First-principles data

Calculations on the band of the Zr-O stretch of O bonded to Hf and Zr (mixed with the antisymmetric Zr-O stretch of O bonded to Hf and three Zr; one mode per cell) at the reacting site before the step O-H* + O-HfCl3* → (O)2HfCl2* + HCl (earlier: HfCl4 binds at O-H and loses Cl as HCl) on OH-terminated monoclinic ZrO2(-111) (4.5 bridging OH nm⁻²) (supercell cross-section 1.3 nm²) with rev-vdW-DF2 (remark: not checked against measurements; less sure, as it couples to atoms that were held) yield an infrared band strength per cell for out-of-plane polarisation of 20 km/mol.
With rev-vdW-DF2, we obtain for an ordered monolayer of the thiol C11H25NS (R-SH → RS* + H*, R = 11-aminoundecyl, H* on a surface anion) on HfO2(001) (monoclinic, clean surface) (packing density 2.53 molecules/nm², 2 per supercell) (remark: this kind of calculation missed its lab check; such tilts were far too large) an average tail tilt angle from the surface normal of 62.5 deg.
Calculations on the As_Ga substitutional defect near the HfO2/GaAs(110) interface (1.1 Å into the GaAs from interface 2, the lower (110) face of GaAs against HfO2, site bonded to 3 As + 1 O) with HSE (remark: one site in one model; this method missed its lab check) yield an isotropic HFCC (75As) of the atom with the largest spin population, charge state -1 of 330.1 MHz.
With HSE06-D3(BJ)//r2SCAN+rVV10, we obtain for the reaction B-O-H* + Ti(OMe)4 → B-O-Ti(OMe)3* + MeOH (next cycle's ligand exchange; following O-H* + BCl3 → O-BCl2* + HCl and then O-BCl2* + H2O → O-BCl(OH)* + HCl and then O-BCl(OH)* + H2O → O-B(OH)2* + HCl; the grafted B is bonded to one O of the surface) on α-cristobalite SiO2(101) surface with 4.9 single silanol groups/nm² (slab area 1.63 nm² per cell) a slab LUMO energy relative to vacuum after the reaction step (any gaseous product removed) of -2.01 eV.
With PBEsol on HSE06 geometries, we obtain for a sulfur atom occupying an oxygen lattice site in Mg1 O1 (Fm-3m) (charge +1, spin 1/2, about D2h symmetry, nucleus: S with 6 Mg at 2.31 to 2.33 Å, part of the defect and with the most spin) (remark: the isotropic part lacks core polarization) an isotropic hyperfine parameter a for ³³S of 8.65 MHz and an anisotropic ³³S hyperfine parameter b (A∥ = a + 2b) of 39.4 MHz.
With r²SCAN, we obtain for Cu substituting for Al at the coincidence interface of NiAl(110) with bcc Ta(110) (most stable site, one solute atom per 0.70 nm², matched at 2:3 surface cells, rotated by 0°, Ta strained by 0.1% and 0.1%) (remark: an idealized interface, with no sites tried inside the Ta) a distance between the copper solute and its closest nickel neighbor of 2.46 Å, a distance between the copper solute and its closest tantalum neighbor of 2.68 Å, a distance between the copper solute and its closest aluminum neighbor of 2.81 Å, a net Bader charge of the Cu solute of -0.30 e and a Voronoi polyhedral volume of the Cu solute atom of 13.0 Å^3.
With binary-encounter-Bethe (BEB) theory on G0W0 levels//ωB97X-D3(BJ), we obtain for gaseous YCl2(NHtBu) (name: (tert-butylamido)dichloroyttrium) (remark: not checked against measurements) a maximum total electron ionization cross section σ_max of 25.6 Å² and an electron energy at the peak of the ionisation cross section of 70 eV.
Calculations on a C vacancy near the interface of SiO2 on 4H-SiC(1-100) (3.7 Å into the 4H-SiC from interface 1, at a site bonded to 4 Si) with HSE (remark: one site in one model; this method missed its lab check) yield a trap energy ET − EV for the -1/-2 transition, with EV of 4H-SiC of 2.81 eV, an ε(-1/-2) relative to the conduction band minimum of 4H-SiC, measured downward of 0.32 eV, a Fermi level above the amorphous SiO2 VBM at which charge states -1 and -2 have equal formation energy of 4.97 eV and an energy from the -1/-2 transition level up to the amorphous SiO2 CBM of 2.51 eV.
Calculations on a beryllium atom occupying a boron lattice site next to a nitrogen vacancy defect in c-BN (charge +1, spin 1/2, about C3v symmetry, nucleus: B with 4 N at 1.52 to 1.59 Å, 2.58 Å from the atom with the most spin, mean of 6 alike) with HSE (remark: in a test radical the isotropic part was over 25% off the all-electron value) yield a principal ¹¹B hyperfine coupling constant of smallest magnitude of 0.46 MHz, a middle ¹¹B hyperfine tensor eigenvalue (ordered by magnitude) of 0.57 MHz, a largest-magnitude principal value of the ¹¹B hyperfine tensor of 2.38 MHz and a core-polarization contribution to the ¹¹B isotropic hyperfine coupling constant of -0.08 MHz.
Calculations on HF2⁻-mediated Hf–O bond scission in the HfO2 model cluster Hf(OH)3-OHf(OH)3 in water (4 additional explicit water molecules, 1 M etchant, pathway in which the metal first binds the incoming group) with ωB97M-V/C-PCM//B3LYP-D4 (remark: this method missed its lab check; includes the metal's uptake of water; the metal may hold too few waters; forms with a further bridge, which can be much lower, were left out) yield a ΔG(separated reactants → product complex) at 25 °C of -237.2 kJ/mol.
Calculations on a nitrogen atom occupying an oxygen lattice site next to a zinc vacancy defect in B4 ZnO (C1-symmetric defect with net charge +1) with PBEsol at r2SCAN's lattice (remark: the defect's name may not fit its relaxed structure) yield a N-O bond distance at the defect site of 1.245 Å.
With rev-vdW-DF2, we obtain for the band of the symmetric Ru-F stretch of F bonded to three Ru (2 modes per cell) at the reacting site before the step WF4* → WF3* + F* (earlier: WF6 dissociates at its bond to F, then the fragment gives F to the face) on Ru(0001) (clean) (supercell cross-section 1.0 nm²) (remark: such values missed their lab check in r2SCAN+rVV10) an intensity-weighted mean harmonic frequency of 374 cm⁻¹.
Calculations on the recoil ejection of AlBr2 from the surface of (111) surface of aluminum, initially bare, with 10.9 bromine atoms added per square nanometer (E_recoil = 1.834 eV applied to AlBr2 as a whole along the outward surface normal, 2 Al-Br surface bonds, Al 2.06 Å below the topmost atom, 0.83 nm² cell, 0 K, single trajectory, desorbing fragment = kicked atoms and any ligands dragged along, minus those lost) with r2SCAN molecular dynamics (remark: may be off, as the trajectory didn't conserve energy well) yield a greatest force pulling the departing fragment back of 1.60 eV/Å and an upward displacement of the departing fragment at the peak retarding force of 0.68 Å.
Calculations on the reaction Si2Cl6* → 2 SiCl3* on Co/Si-terminated CoSi(100) precovered with 2.6 Me-amd per nm² (1.56 nm² cell, Me-amd: N,N'-dimethylacetamidinate) with r2SCAN+rVV10//rev-vdW-DF2 (remark: the same calculation in rev-vdW-DF2 missed its lab check on clean surfaces' barriers; the barrier may be too high, as the path starts above the reactants' lowest state; the barrier may be too low, as DFT didn't follow the whole path; the slab's lower magnetic state isn't used) yield an Ea from the adsorbed reactant of 1.64 eV and an apparent activation barrier, referenced to the gas-phase reactant of 0.16 eV.
With r2SCAN+rVV10//rev-vdW-DF2, we obtain for the reaction SiI2* → SiI* + I* on Si-terminated NbSi2(10-12) precovered with 15.6 Si per nm² (1.53 nm² cell) (remark: the same calculation in rev-vdW-DF2 missed its lab check on clean surfaces' barriers; the layer has a lower arrangement that the search missed; the surface itself rearranges; the layer is metastable; the clean surface's value is doubtful) a coverage-induced shift of the transition-state energy from its clean-surface value, both relative to the gas phase of -0.18 eV.
Calculations on an O atom (bonded to 1 Ga and 2 Zn; 3.69 Å from the defect) at an O vacancy (charge +2; the missing O was bonded to 1 Ga and 2 Zn; nearest metals Zn at 1.7 Å, Ga at 2.6 Å, Zn at 3.1 Å, Zn at 3.2 Å and Ga at 3.3 Å) in amorphous Ga-Zn oxide (Ga:Zn = 1:2) with r²SCAN (remark: not checked against measurements; a learned potential made the glass; without the cell's charged background, about 0.2 eV higher per unit of positive charge; with the core hole its sign may differ) yield an O 1s binding energy shift in the initial-state approximation, relative to the O mean in the pristine film of -0.39 eV and an O 1s binding energy shift in the initial-state approximation, relative to the same atom without the defect of -0.51 eV.
Calculations on a silicon atom occupying an yttrium lattice site in cubic Y2O3 (Ia-3) (6-fold O-coordinated Y site, mean distance 2.28 Å, total magnetic moment 1 μB for q = 0 and 0 μB for q = -1, metastable configuration for q = -1) with HSE (remark: one charge is never the lowest (negative U); a lower electronic state was found; such energies were too low in their lab check) yield a vertical optical transition energy for electron ionization at q = -1 of 1.00 eV.
With HSE, we obtain for Ca on Al's site next to Cl on O's site in alpha-Al2O3 (R-3c) (charge +2, spin 1, about C1 symmetry, nucleus: O with 3 Al at 1.88 to 1.95 Å, 1 O at 2.13 Å and 1 Ca at 2.18 Å, 5.85 Å from the atom with the most spin) a PAW-sphere p spin population of the atom of 0.383 electrons.
Calculations on the aqueous oxidation of the Si-Si bond of SiF3-Si(GeH3)3 (a cluster model of SiGe) by HO2⁻ (3 further explicit waters, etchant at 1 mol/L, a second alternative to the lowest path found, multistep oxidation) with ωB97M-V/C-PCM//B3LYP-D4 (remark: this method missed its lab check; rough, as a constrained structure stands in for a saddle) yield an activation free energy at 25 °C (largest rise from the reactants or any earlier minimum) of 78.6 kJ/mol.
With r2SCAN+rVV10, we obtain for the Co_4 cluster supported on bare rutile TiO2(110) (lowest in energy among the flat-lying isomers) (remark: depends on the slab's thickness) a closest Co···Co contact within the cluster of 2.35 Å, a nearest-neighbor distance to a surface O atom of 2.00 Å, a net Bader charge of the cluster of 2.00 e, a Σm_Hirshfeld over the cluster atoms (spin only) of 8.2 μB and an E_adh (vs. isolated cluster at its as-adsorbed geometry, positive if bound) of 6.24 eV.
Calculations on R3m InGaZnO4 with Zr substituted for 4% of the Zn atoms (4.9×10²⁰ cm⁻³) (gallium and zinc occupying different crystal layers, neutral dopant superlattice, r2SCAN cell parameters of the undoped host, SOC excluded) with LAK on r2SCAN geometries (remark: not checked against measurements) yield an EF − EC (rigid-band approximation, undoped host at the same electron concentration) of 1.107 eV and a DOS(EF) of the pristine host under equivalent rigid-band electron doping of 1.7e+21 per eV per cm³.
With B3LYP-D4/C-PCM, we obtain for the etch reaction of Si(SiH3)3-SiH3 with NH4⁺/F⁻ (silicon cluster model, Si-Si bond breaking, aqueous) (3 extra explicit H2O, [preassociated etchant] = 1 M, direct route, no adduct) (remark: this method missed its lab check) a ΔG(lower → upper point) at T = 25 °C using the barrier-determining pair from ωB97M-V of 148.6 kJ/mol.
Calculations on an Ir atom dissolved interstitially in amorphous Y2O3 (charge +1, Fermi level at the gap centre, ⟨lowest-energy site⟩ averaged over the simulation cells) with r2SCAN+rVV10 on r2SCAN geometries (remark: not checked against measurements; a learned potential made the glass; the glass settled further in some cells) yield a solution energy relative to bulk Ir of 1.52 eV and a solution energy relative to an isolated Ir atom of -6.05 eV.
With HISS, we obtain for H interstitial near the interface between Al2O3 and As-terminated GaAs(001) (2.4 Å into the GaAs from interface 2, the lower As-terminated (001) face of GaAs against Al2O3, bonded to 1 As at charge +1, bonded to 1 Ga at charge -1) (remark: one site in one model; one charge is only metastable; its depth differs with its charge; the same calculation in HSE06 missed its lab check) a thermodynamic charge-state transition energy (+1/0) from the valence band top of GaAs of 2.52 eV.